ZrGeTe4 (space group Cmc21) by r²SCAN+D4 -> E_f -0.60 eV atom⁻¹
Ba₃Fe₂Ge₄O₁₄ (space group C2) by r²SCAN+U -> volume per atom 14.5 Å3/atom
P₂S₆Sn (space group R3) by r²SCAN's bands fitted to HSE06's (with spin-orbit coupling) -> E_CBM − E_VBM of the bands used (HSE06+SOC) 2.16 eV
diamond-cubic germanium (space group Fd3̄m) by Boltzmann equation in r²SCAN -> max-to-min anisotropy ratio of the phonon thermal conductivity at 300 K from r²SCAN BTE calculations 1.00, lowest directional κL at 300 K (r2SCAN, phonon BTE) 62.39 W/(m K), mean fractional phonon linewidth ⟨Γ/ω⟩ at T = 300 K from r²SCAN 0.4 %, directionally averaged lattice thermal conductivity κL at 300 K from the r2SCAN phonon BTE 62.39 W/(m K); vs measured: thermal conductivity = 59.9 W/(m K) (near room temperature)